First-principles data

| Crystal | Symmetry | Functional | Result |
|---|---|---|---|
| KZr2(AsO4)3 | R-3c | hybrid DFT (HSE06) | calculated smallest direct gap 6.28 eV; calculated band gap including spin-orbit coupling 6.28 eV |
| Mg2Au6Sn | C2/m | DFT (r2SCAN) | lightness in the CIE L*a*b* color space 89; CIELAB a* (+ red, − green) 0.00; b* value 4; CIELAB chroma 4 |
| Cu3Sb2 | Ibam | DFT (r2SCAN) | volume 17.9 Å³ per atom |
| C12H14CdCl2N2 | P2_1/c | r²SCAN+rVV10 | first-neighbor distance r(H–C) 1.08 angstrom; first-neighbor distance r(N–C) 1.34 angstrom; closest C–C contact distance 1.38 angstrom; first-neighbor distance r(N–Cd) 2.36 angstrom; first-neighbor distance r(H–Cl) 2.55 angstrom |